Computed values

We ran r²SCAN on the (100) surface of InMnF3 (C2/m) (16.2 Å film) (remark: not the ground state) and found that its largest spin moment on one atom is 4.357 μB.